Simulation summary

## surface reaction CH3NH(ads) → CH2NH(ads) + H(ads) on C49-TiSi2(021) with Si termination (lattice parameters a < c < b)
optB88-vdW//rev-vdW-DF2 results
remark: the same calculation in rev-vdW-DF2 missed its lab check
activation barrier relative to the adsorbed reactant: 1.54 eV

## loss of one H atom from adsorbed SiHF2 to the surface, forming SiF2* and H*, on Si-terminated TaSi2(10-12)
RPBE//rev-vdW-DF2 results
activation barrier relative to the adsorbed reactant: 0.30 eV

## TiF2(a) → TiF(a) + F(a) on TiN(100)-N/Ti
rev-vdW-DF2 results
remark: this method missed its lab check
activation barrier relative to the adsorbed reactant: 1.56 eV

## reaction Al(N(CH3)2)2(CH3)* → Al(N(CH3)2)(CH3)* + N(CH3)2* on Al-terminated Al3Ta(110)
RPBE//rev-vdW-DF2 results
activation barrier relative to the adsorbed reactant: 0.87 eV
transition-state level on the energy profile, with the gas-phase reactant as zero: -0.46 eV

## the reaction Ru(C6H6)(chd)* → Ru(cyclo[CCHCHCHCHCH])(chd)* + H* on Al-terminated RuAl(100), chd: 1,3-cyclohexadiene
RPBE//rev-vdW-DF2 results
remark: the barrier may be too low, as DFT didn't follow the whole path; the reactant is unbound in this method, so this means little
activation barrier relative to the adsorbed reactant: 1.18 eV

## dissociation of Sc(CH3C(CH2)CH3)Br2* into ScBr2* and CH3C(CH2)CH3* on Al/Sc-terminated Al3Sc(111)
optB88-vdW//rev-vdW-DF2 results
remark: the same calculation in rev-vdW-DF2 missed its lab check
activation barrier relative to the adsorbed reactant: 0.81 eV

## fragmentation of adsorbed SiFCH3 into CH3 and SiF adspecies on Si-terminated t-WSi2(112)
RPBE//rev-vdW-DF2 results
activation barrier relative to the adsorbed reactant: 1.28 eV

## reaction Mo(cyclo[CCHCHCHCHCH])* → Mo* + cyclo[CCHCHCHCHCH]* on Mo(321) precovered with 7.2 C per nm², surface cell area 1.11 nm²
r²SCAN+rVV10//rev-vdW-DF2 results
remark: the same calculation in rev-vdW-DF2 missed its lab check on clean surfaces' barriers; the surface itself rearranges; the layer rearranges into a higher form than its reference, and a lower one may exist; the barrier may be far too high, as the path may not begin at the reactant's lowest pose
activation barrier relative to the adsorbed reactant: 1.47 eV
transition-state energy relative to the separately adsorbed products: 1.75 eV

## reaction ZrCpCl2* → ZrCpCl* + Cl* on Si-terminated ZrSi2(021) (axes c < a < b)
RPBE//rev-vdW-DF2 results
activation barrier relative to the adsorbed reactant: 0.80 eV

## Ir(C2H4)2* → Ir(C2H4)* + C2H4* on Ir(111)
optB88-vdW//rev-vdW-DF2 results
remark: the same calculation in rev-vdW-DF2 missed its lab check
activation barrier relative to the adsorbed reactant: 0.27 eV

## the reaction CH3N(CH3)CH2CHN(CH3)CH3* → CH3N(CH3)CH2CHN(CH2)CH3* + H* on Si-terminated NiSi2(111)
r²SCAN+rVV10//rev-vdW-DF2 results
remark: the same calculation in rev-vdW-DF2 missed its lab check
activation barrier relative to the adsorbed reactant: 1.09 eV

## decomposition SiFI2* → SiI2* + F* over MnP-structured RhSi (011), Si termination, axes b < a < c
r²SCAN+rVV10//rev-vdW-DF2 results
remark: the same calculation in rev-vdW-DF2 missed its lab check; a lower path, on which other bonds change too, may exist
activation barrier relative to the adsorbed reactant: 0.59 eV

## transfer of one H atom from adsorbed cyclo[CH2CHCHCHCHCH] to the Ru(10-15) surface to leave adsorbed C6H6
r²SCAN+rVV10//rev-vdW-DF2 results
remark: the same calculation in rev-vdW-DF2 missed its lab check
activation barrier relative to the adsorbed reactant: 0.34 eV

## CHNH2(ads) → NH2(ads) + CH(ads) on hexagonal MoSi2(10-11) (Si termination)
rev-vdW-DF2 results
remark: this method missed its lab check
activation barrier relative to the adsorbed reactant: 0.70 eV

## reaction ring-C6* → chain-C6* on Ni/Si-terminated NiSi(111), chain-C6: a chain of bare carbon atoms, ring-C6: a ring of bare carbon atoms
rev-vdW-DF2 results
remark: this method missed its lab check; the surface itself rearranges
activation barrier relative to the adsorbed reactant: 2.18 eV

## the reaction CH3NH* → CH3* + NH* on Si-terminated PtSi(011) (axes b < a < c)
r²SCAN+rVV10//rev-vdW-DF2 results
remark: the same calculation in rev-vdW-DF2 missed its lab check
activation barrier relative to the adsorbed reactant: 2.88 eV

## CH3CH(CH3)NH2(a) → CH3CH(CH3)NH(a) + H(a) on NiAl(110)-Al/Ni
r²SCAN+rVV10//rev-vdW-DF2 results
remark: the same calculation in rev-vdW-DF2 missed its lab check
activation barrier relative to the adsorbed reactant: 1.12 eV
transition-state level on the energy profile, with the gas-phase reactant as zero: -0.13 eV

## HCO(a) → CH(a) + O(a) on RhAl(110)-Al/Rh
RPBE//rev-vdW-DF2 results
activation barrier relative to the adsorbed reactant: 1.31 eV

## elementary step CNH* → CN* + H* on the N-terminated (10-11) surface of ε-phase TaN
optB88-vdW//rev-vdW-DF2 results
remark: the same calculation in rev-vdW-DF2 missed its lab check; a much lower path may exist
activation barrier relative to the adsorbed reactant: 1.12 eV

## reaction IrCp(CO)* → Ir(CO)* + (Cp)* on Al/Ir-terminated IrAl(110)
optB88-vdW//rev-vdW-DF2 results
remark: the same calculation in rev-vdW-DF2 missed its lab check
activation barrier relative to the adsorbed reactant: 0.90 eV

## the reaction cyclo[CH2CH2CHCHCH]* → CpH* + H* on Si-terminated HfSi(210) (axes b < c < a)
rev-vdW-DF2 results
remark: this method missed its lab check
activation barrier relative to the adsorbed reactant: 0.60 eV

## loss of one Cl atom from adsorbed CoCl2 to the surface, forming CoCl* and Cl*, on Si-terminated CoSi2(111)
optB88-vdW//rev-vdW-DF2 results
remark: the same calculation in rev-vdW-DF2 missed its lab check
activation barrier relative to the adsorbed reactant: 0.26 eV
transition-state level on the energy profile, with the gas-phase reactant as zero: -3.11 eV

## the reaction Ni(tmeda)* → Ni* + tmeda* on Ni-terminated δ-Ni2Si(100) (axes b < a < c), tmeda: tetramethylethylenediamine
RPBE//rev-vdW-DF2 results
activation barrier relative to the adsorbed reactant: 0.60 eV

## NH2(a) → NH(a) + H(a) on CoAl(110)-Al/Co
optB88-vdW//rev-vdW-DF2 results
remark: the same calculation in rev-vdW-DF2 missed its lab check
activation barrier relative to the adsorbed reactant: 0.57 eV